Simulation summary

compound & space group & case & theory & result \\
\hline
Sr$_{4}$PBr$_{5}$ & C2/m, #12 & - & OFR2 & computed E$_{gap}$ 2.21 eV \\
Ga$_{5}$AlAs$_{2}$Sb$_{4}$ & Pmm2, #25 & neutral vacancy on the Ga sublattice (VGa) (site 3 of 5), simulation box of 24 atoms & HSE06 & computed largest E$_{g}$ near the Fermi energy 0.514 eV; computed E$_{LUMO}$ − E$_{HOMO}$ 0.000 eV \\